| formula | symmetry | theory | result | measured |
|---|---|---|---|---|
| cristobalite-type BPO<sub>4</sub> | - | r2SCAN+rVV10 | ρ<sub>calc</sub> 2.85 g/cc; E<sub>compound</sub> − E<sub>competing</sub> phases -182 meV per atom; cohesion energy 6.06 eV atom⁻¹ | density = 2.81 g/cm³ |
| orthorhombic AlPtSc | No. 62 | PBE | ρ<sub>calc</sub> 8.33 g/cc; E<sub>compound</sub> − E<sub>competing</sub> phases -91 meV per atom; cohesion energy 5.51 eV atom⁻¹; DOS at E<sub>F</sub> 0.50 per eV per atom | - |
| tetragonal VHfGe | No. 139 | r2SCAN | ρ<sub>calc</sub> 10.06 g/cc; E<sub>compound</sub> − E<sub>competing</sub> phases -86 meV per atom; cohesion energy 5.66 eV atom⁻¹; DOS at E<sub>F</sub> 0.33 per eV per atom | - |
| orthorhombic SnSr<sub>2</sub>Se<sub>3</sub>S | No. 40 | r2SCAN+rVV10 | ρ<sub>calc</sub> 4.57 g/cc; E<sub>compound</sub> − E<sub>competing</sub> phases -2 meV per atom; cohesion energy 4.23 eV atom⁻¹ | - |
| tetragonal Ir<sub>4</sub>GdB<sub>4</sub> | No. 86 | r2SCAN | ρ<sub>calc</sub> 13.99 g/cc; E<sub>compound</sub> − E<sub>competing</sub> phases -30 meV per atom; cohesion energy 6.98 eV atom⁻¹; DOS at E<sub>F</sub> 0.23 per eV per atom | - |
| tetragonal AlMn<sub>2</sub>Lu | No. 139 | r2SCAN | ρ<sub>calc</sub> 7.45 g/cc; cohesion energy 3.75 eV atom⁻¹; DOS at E<sub>F</sub> 0.638 per eV per atom | - |
| trigonal WTl<sub>2</sub>O<sub>4</sub> | No. 164 | r2SCAN+rVV10 | ρ<sub>calc</sub> 8.11 g/cc; E<sub>compound</sub> − E<sub>competing</sub> phases 13 meV per atom; cohesion energy 5.25 eV atom⁻¹ | WTl2O4 (hexagonal): density = 7.854 g/cm³ |
| tetragonal ZnCu<sub>4</sub>Pt<sub>4</sub> | No. 139 | r2SCAN | ρ<sub>calc</sub> 14.94 g/cc; E<sub>compound</sub> − E<sub>competing</sub> phases 99 meV per atom; cohesion energy 4.60 eV atom⁻¹; DOS at E<sub>F</sub> 0.52 per eV per atom | - |